Calculations on ordered Ba0.25Ca0.75Zr0.5Ti0.5O3 (No. 160) with DFT-PBEsol yield an atomic volume of 13.0 Å³/atom.

Calculations on a neutral O interstitial in ScAl3N4 (Amm2) (64-atom cell, from the pure elements) with SevenNet-0 (machine-learned potential) yield an E_form of 0.78 eV.

With PBEsol+U, we obtain for NO2Ti6 (No. 162) a near-Fermi-level density of states (DOS, window half-width ≈ 0.2 eV) of 0.640 states/eV per atom.

Calculations on Mo2NbW(110) (No. 216) (6.7 Å slab) with DFT-HSE06 (remark: doubtful: it includes the strain energy of another functional's geometry) yield a specific surface energy of 3.39 J/m^2.